DFT results

Task: estimate the r²SCAN ΔSCF on r²SCAN+rVV10 geometries result for a surface Ti atom (bonded to 5 N, and to F of the adsorbate; 0.1 Å below the adsorbate-free surface's top heavy atom; one of 2 alike) beside intact adsorbed CF2 on bare TiN(100) surface (adsorption density 0.86 nm⁻²) (remark: its lab check passed, but had no case like this).
Answer: Ti 2p3/2 binding energy shift relative to the substrate peak 0.06 eV, initial-state Ti 2p3/2 chemical shift referenced to the substrate signal 0.17 eV and final-state component of the Ti 2p3/2 CLS (referenced to the substrate line) -0.11 eV

Task: estimate the RPBE ΔSCF on r²SCAN+rVV10 geometries result for a Ti atom (bonded to 4 F, and to Ru of the surface) of intact adsorbed TiF4 on bare Ru(0001) (coverage 0.99 per nm²) (remark: not checked against measurements; less sure for a transition metal in a compound).
Answer: shift in Ti 2p3/2 core ionisation energy (binding energy plus adsorbate-free surface work function) relative to titanium attached to 4 F in TiF<sub>4</sub> gas -6.34 eV

Q: What does r²SCAN ΔSCF on r²SCAN+rVV10 geometries give for a surface Ti atom (bonded to 8 Si, and to Cl of the adsorbate; 0.1 Å above the adsorbate-free surface's top heavy atom; one of 2 alike) beside intact adsorbed MoCl5 on bare (001) surface of C54-TiSi<sub>2</sub> (adsorption density 0.64 nm⁻²) (remark: its lab check passed, but had no case like this; the thin slab distorts; the surface is metastable, as it has a lower form; at best metastable, as a reacted form is lower; may include a change of magnetic state)?
A: The Ti 2p3/2 binding energy shift relative to the substrate peak is 0.36 eV and the final-state component of the Ti 2p3/2 CLS (referenced to the substrate line) is -0.70 eV.

Q: What does RPBE ΔSCF on r²SCAN+rVV10 geometries give for a Ti atom (bonded to 4 O) of intact adsorbed Ti(OiPr)4 on clean Mo(110) (adsorption density 0.65 nm⁻²) (remark: not checked against measurements; less sure for a transition metal in a compound)?
A: The core-level Ti 2p3/2 binding-energy shift (relative to Ti bonded to 4 O in gaseous Ti(OiPr)4, after adding the adsorbate-free surface's work function) is -2.13 eV.

Q: What does r²SCAN ΔSCF on r²SCAN+rVV10 geometries give for a surface Ti atom (bonded to 5 O, and to F of the adsorbate; 0.8 Å below the adsorbate-free surface's top heavy atom) beside intact adsorbed HF on pristine anatase TiO<sub>2</sub>(101) (adsorption density 0.86 nm⁻²) (remark: its lab check passed, but had no case like this; less sure for a transition metal in a compound)?
A: The Ti 2p3/2 binding energy shift relative to the substrate peak is 0.03 eV, the initial-state Ti 2p3/2 chemical shift referenced to the substrate signal is -0.21 eV and the final-state component of the Ti 2p3/2 CLS (referenced to the substrate line) is 0.24 eV.

Q: What does r²SCAN ΔSCF on r²SCAN+rVV10 geometries give for a Ti atom (in Cl3Ti; bonded to 3 Cl, and to Si of the surface) of the adsorbed product of the step Si-H* + TiCl4 → Si-TiCl3* + HCl on H-terminated Si<sub>0.5</sub>Ge<sub>0.5</sub>(100)-(2×1) (one H per dimer atom) (adsorption density 0.82 nm⁻²) (remark: not checked against measurements; one random arrangement of the alloy; the product may have lower forms; less sure, as electrons probably drifted into a level that the hole pulls down; less sure for a transition metal in a compound)?
A: The Ti 2p3/2 binding energy shift relative to Ti bonded to 4 Cl in gas-phase TiCl<sub>4</sub> is -4.08 eV and the final-state effect on the Ti 2p3/2 core-electron binding energy shift from Ti bonded to 4 Cl in gaseous TiCl<sub>4</sub> is -2.92 eV.

Q: What does HSE06 ΔSCF on r²SCAN+rVV10 geometries give for a Ti atom (bonded to 4 Br, and to O of the surface) of intact adsorbed TiBr4 on (2×1)-reconstructed Si(100) surface with one Si–OH and one Si–H per dimer, all Si–OH on the same side of the row (adsorption density 0.85 nm⁻²) (remark: not checked against measurements; the surface is metastable, as it has a lower form; less sure, as electrons probably drifted into a level that the hole pulls down; less sure for a transition metal in a compound)?
A: The Ti 2p3/2 binding energy shift relative to Ti bonded to 4 Br in gas-phase TiBr<sub>4</sub> is -2.57 eV.

Q: What does r²SCAN ΔSCF on r²SCAN+rVV10 geometries give for a Ti atom (in Cl3Ti; bonded to 3 Cl, and to 3 O of the surface) of the adsorbed product of the step O-H* + TiCl4 → O-TiCl3* + HCl on hydroxylated β-Ga2O3(010), with 5.8 terminal OH and 5.8 bridging OH per nm² (coverage 0.73 per nm²) (remark: not checked against measurements; the product may have lower forms; less sure, as electrons probably drifted into a level that the hole pulls down; less sure for a transition metal in a compound)?
A: The Ti 2p3/2 binding energy shift relative to Ti bonded to 4 Cl in gas-phase TiCl<sub>4</sub> is -1.54 eV and the final-state effect on the Ti 2p3/2 core-electron binding energy shift from Ti bonded to 4 Cl in gaseous TiCl<sub>4</sub> is -1.46 eV.

Task: estimate the PBEsol ΔSCF on r²SCAN+rVV10 geometries result for a Ti atom (in I3Ti; bonded to 3 I, and to 4 W of the surface) of reacted TiI4 (split into I3Ti (on W) and I (on W)) on clean W(110) (adsorption density 0.88 nm⁻²) (remark: not checked against measurements; other products may be lower; less sure for a transition metal in a compound).
Answer: core-level Ti 2p3/2 binding-energy shift (relative to Ti bonded to 4 I in gaseous titanium tetraiodide, after adding the adsorbate-free surface's work function) -3.83 eV

Q: What does PBEsol ΔSCF on r²SCAN+rVV10 geometries give for a Ti atom (bonded to 4 O, and to N of the surface) of intact adsorbed Ti(OiPr)4 on adsorbate-free cubic-phase TaN(100) with structural distortion (adsorption density 0.65 nm⁻²) (remark: not checked against measurements; the thin slab distorts; the surface is metastable, as it has a lower form; the slab is probably too thin, so it may be 0.4 eV off; less sure for a transition metal in a compound)?
A: The core-level Ti 2p3/2 binding-energy shift (relative to Ti bonded to 4 O in gaseous Ti(OiPr)4, after adding the adsorbate-free surface's work function) is -3.62 eV.

Task: estimate the HSE06 ΔSCF on r²SCAN+rVV10 geometries result for a Ti atom (in C9H21O3Ti; bonded to 3 O, and to O of the surface) of the adsorbed product of the step O-H* + Ti(OiPr)4 → O-Ti(OiPr)3* + iPrOH on hydroxylated bixbyite In<sub>2</sub>O<sub>3</sub>(111) surface with 3.4 bridging OH groups per nm² (adsorption density 0.56 nm⁻²) (remark: not checked against measurements; the product may have lower forms; less sure for a transition metal in a compound).
Answer: core-level Ti 2p3/2 binding-energy shift (relative to Ti bonded to 4 O in gaseous Ti(OiPr)4) -0.87 eV

Task: estimate the r²SCAN ΔSCF on r²SCAN+rVV10 geometries result for a Ti atom (in Cl3H5HfN3Ti; bonded to 2 N and 3 Cl, and to N of the surface) of the adsorbed product of the step Hf-N-H* + TiCl4 → Hf-N-TiCl3* + HCl (earlier: HfCl4 binds at N-H and loses Cl as HCl, then NH3 replaces the grafted group's Cl with NH2, releasing HCl (three times)) on β-Si3N4(0001) with 6.0 NH2 and 6.0 NH per nm² (coverage 0.67 per nm²) (remark: not checked against measurements; the product may have lower forms; less sure, as electrons probably drifted into a level that the hole pulls down; less sure for a transition metal in a compound).
Answer: Ti 2p3/2 binding energy shift relative to Ti bonded to 4 Cl in gas-phase TiCl<sub>4</sub> -4.34 eV and final-state effect on the Ti 2p3/2 core-electron binding energy shift from Ti bonded to 4 Cl in gaseous TiCl<sub>4</sub> -1.35 eV